Calculated properties

DFT (r2SCAN) run on tetragonal copper cadmium germanium selenide, +2.4% uniaxial strain along [110], other dimensions held finished: strain energy = 4.105 meV atom⁻¹, stress along the uniaxial loading direction (positive for tension) = 2.458 GPa
WC run on Ru4PdGa5 in P4/mmm finished: ΔH_f = -0.36 eV per atom